Calculated properties

Within SCAN, W2MoCrC4 in Pmm2 is found to have an electronic DOS in a window of about ±0.4 eV centered on the Fermi energy of 0.222 states/eV per atom.